{"compound": "orthorhombic Bi1 La1 Te1", "space_group": "Pnma", "method": "r2SCAN+SOC", "electron effective mass [electron masses]": 0.44}
{"compound": "NbO", "space_group": "Pm-3m", "system": "(110) surface, 9.9 Å film", "method": "optB88-vdW", "work function [eV]": 3.4}
{"compound": "tetragonal Bi1 Ca2 K2 Sb1", "space_group": "P4mm", "system": "V_{K} (q = 0) (next to 1 Sb), 24-atom cell, from the pure elements", "method": "r2SCAN", "formation energy [eV]": 2.4}
{"compound": "tetragonal Ga1 Hf1 Rh6", "space_group": "P4/mmm", "system": "Rh_{Hf} (q = 0), 32-atom cell, from the pure elements", "method": "r2SCAN", "formation energy [eV]": 3.3}